crystal  space group  functional  result
ScNaS2  R-3m  PBEsol+SOC  calculated Eg 1.56 eV
V2Pt  Fmmm  hybrid DFT (HSE06)  minimum optical phonon frequency ω_min at the Γ point (imaginary modes negative) 128.8 cm⁻¹